Formula	Space group	System	Theory	Remark	mh* (harmonic average over directions) [m_e]
RbKCu4Cl4I2	Pm	(100) plane strained biaxially by +3%	PBEsol	doubtful	5.392
GaAl2P2As	P3m1	-	r2SCAN	-	0.274
C6H18Cr2N12	R-3	-1.6% uniaxial strain parallel to [1-100]	rVV10	doubtful	7.244
CsRb2I3Br6	C2/m	-	PBEsol	doubtful	1.228